A defect pair of a vanadium-for-silicon substitution and a native carbon interstitial in 4H-silicon carbide (ground-state structure at each charge state q) was studied in r2SCAN meta-GGA (remark: not checked against measurements), where its minimum principal component of the elastic dipole tensor for q = 0 (positive = expansive) equals 8.3 eV, its P<sub>2</sub> (q = 0), elastic dipole tensor eigenvalue with P<sub>1</sub> ≤ P<sub>2</sub> ≤ P<sub>3</sub> (positive for expansion) equals 16.0 eV and its largest principal value of the elastic dipole tensor in charge state 0 (positive for lattice expansion) equals 35.3 eV.